At the rev-vdW-DF2 level, the N(CH₃)₃ adsorbate on the Al/Sc-terminated Al₃Sc(111) facet shows a ΔZPE_ads of 0.06 eV, a net atoms-in-molecules (AIM) charge of the adsorbate of -0.07 e, a work function change upon adsorption at one adsorbate per 1.16 nm² of -0.75 eV and a harmonic ν_max of the adsorbate of 3026 cm-1. According to r2SCAN + Landauer transport, Al at the Σ5 (310)[001] symmetric tilt grain boundary in fcc Cu (substituting for Cu, 1.24 solute atoms per nm²) (remark: this method missed its lab check on pure metals' clean boundaries; may not be converged) has a solute contribution to the specific grain boundary resistance of -0.017 fΩ m², an areal resistance of 0.136 fΩ m², a mean electron reflectance of 13.5 % and a conductance per area from the Landauer formula of 0.9914 ×10¹⁵ S/m². According to ωB97M-V/C-PCM//B3LYP-D4, Ge–Si bond cleavage in Ge(GeH₃)(SiH₃)(OH)-SiH₃ (a cluster model of SiGe) by OH⁻ in aqueous solution (3 further explicit waters, etchant at 1 mol/L, associative path) (remark: this method missed its lab check; no saddle was found, so a constrained structure stands in for it) has a G_rel(TS2) at 25 °C (Ge–Si bond rupture, isolated reactants = 0) of 73.7 kJ mol⁻¹. According to RPBE//rev-vdW-DF2, the reaction MoF2* → MoF* + F* on Mo(110) precovered with 6.2 O per nm² (1.12 nm² cell) (remark: the layer rearranges into a higher form than its reference, and a lower one may exist) has an Ea from the adsorbed reactant of 0.34 eV, an Ea,rev (from separately adsorbed products) of 0.28 eV and a transition-state energy relative to that on the clean surface, both referenced to the gas phase of 0.58 eV. At the rev-vdW-DF2//r2SCAN+rVV10 level, the reaction Ge2H6(g) → GeH3* + GeH3* (dissociative adsorption; GeH3 goes to the Ge atom and GeH3 to the Si atom) at two neighbouring rebonded atoms at a step's foot (bare Si and bare Ge) on otherwise H-terminated Si(001)-(2×1) with rebonded SB steps (4.73 nm² cell) (remark: not checked against measurements; other bonds change too; the product isn't quite the equation's) shows a product energy referenced to the separated reactants of -1.28 eV. According to one-shot HSE06 on r2SCAN+rVV10 orbitals and geometries, a free-standing (100) slab of tetragonal (P42/nmc) Hf₀.₅Zr₀.₅O₂ with 8 cation layers (indexed on a 3.6 × 3.6 × 5.2 Å cell, Hf and Zr in alternate planes, with 1 × (O replaced by 2 F) on each face per 37 Å² cell) (remark: not checked against measurements; it may have no barrier to the lower form; only metastable; the k-mesh can miss a band edge) has an ionisation potential averaged over the two faces of 9.01 eV, an EA (average of both surfaces) of 3.14 eV and a computed electronic band gap (counting any surface states) of 5.87 eV. At the optB88-vdW//rev-vdW-DF2 level, CH₃Br(ads) on Si-terminated TiSi₂(111), C54 phase (remark: the same calculation in rev-vdW-DF2 missed its lab check) shows an adsorption energy E_ads (negative = bound) of -0.43 eV and a ΔE_form with CH₄, HBr and H₂ gases as the energy reference of 0.30 eV. At the r2SCAN+rVV10 level, wurtzite AlN co-doped with Be (8.33% of cation sites) and Sn (8.33% of cation sites) (stress-free, one quasi-random Al40Be4Sn4N48 cell) shows an average volume per cation of 21.02 Å3, a c/a ratio of 1.600 and an average internal parameter u of 0.3818. According to HSE06, F on O's site in amorphous In-Zn oxide (In:Zn = 1:5) (mean over sites, Fermi level at the conduction band minimum, against ½F2 and ½O2) (remark: a learned potential made the glass; not checked against measurements) has an E_f (q = +1) of -1.16 eV. According to ωB97X-D3(BJ), gaseous SiBr(NMe2)3⁻ (doublet, anion of: bromotris(dimethylamino)silane) (remark: the ion is at best metastable) has a Si partial atomic charge (Hirshfeld) of 0.33 e, a Br partial atomic charge (Hirshfeld) of -0.58 e, a Hirshfeld group charge per coordinated dimethylamide of -0.25 e, a net Hirshfeld spin population at the Si site of 0.55, a net Hirshfeld spin population at the Br site of 0.17 and a minimum Hirshfeld spin population on a single dimethylamido ligand of 0.08. According to LAK on r2SCAN geometries, an O atom (bonded to 1 Ga and 2 Zn; 3.03 Å from the defect) at an O vacancy holding one H (charge -1; as H on metal; the missing O was bonded to 1 Ga and 3 Zn; nearest metals Zn at 1.4 Å, Zn at 1.4 Å, Zn at 1.6 Å, Zn at 3.4 Å and Zn at 3.4 Å) in amorphous indium gallium zinc oxide with an atomic ratio of In:Ga:Zn = 1:3:6 (remark: such values missed their lab check; a learned potential made the glass; metals trap two of the electrons, and in HSE06 such forms are almost never as stable as charge +1) has a ¹⁷O NMR quadrupolar coupling parameter C_Q of 4.98 MHz. At the r2SCAN-D4/SMD//B3LYP-D4 level, Si–C scission (cluster: SiF₃-CH₃, model for: low-k SiCOH, etchant: aq. F⁻) (4 further explicit waters, etchant at 1 mol/L, associative path) (remark: this method missed its lab check; the change with temperature is unreliable) shows a base-10 logarithm of the per-bond Eyring rate in s⁻¹ at 80 °C and an etchant concentration of 1 mol L⁻¹ of -4.0. According to PBE0-D3(BJ) on r2SCAN+rVV10 geometries, one H2O molecule in a-Ga₂O₃ (remark: not checked against measurements; a learned potential made the glass; for the intact gas, which may also react with the glass; may be too low, as a cell with no path isn't counted; in some cells the gas reacts beyond the saddle, or one of the path's saddles is unconfirmed, so the barrier may be too low) has a barrier to permeation (highest point of the easiest path through the glass, relative to the free gas, median from one cell) of 2.23 eV. At the r2SCAN on r2SCAN+rVV10 geometries level, a C atom (bonded to 3 H and O; C-O 1.43 Å; one of 2 alike) of intact adsorbed Hf(OMe)4 on a-SiO₂ (4.1 Si-CH₃/nm²) (coverage 0.69 per nm²) (remark: one small patch, and a learned potential made the glass) shows a Bader atomic charge q(C) in the electronic ground state of 0.44 e, a Bader atomic charge q(C) in the core-hole final state, hole charge counted of -0.61 e and a change in adsorbate Bader electron population from the ground state to the core-hole state (overestimates electron transfer) of 0.12. At the rev-vdW-DF2 level, GaEt3 adsorbed on Ru(0001), with a quarter layer of O in hcp hollows (2×2) (coverage 0.99 per nm², intact) (remark: at best metastable, as a reacted form is lower in r2SCAN+rVV10) shows a length of the shortest adsorbate-to-surface Ga-O bond of 2.11 Å. At the ωB97M-V/SMD//B3LYP-D4 level, the intermediate in the aqueous cleavage of the Si-F bond of Si(OH)3-F by HO2⁻ (keeping its O-O bond) (3 further explicit waters, etchant at 1 mol/L, associative path; at this point: adduct) shows a WBI of the Si–F bond to the leaving group of 0.49, a central Si atomic charge (IAO) of 1.91 e and an IAO charge on the leaving F of -0.66 e.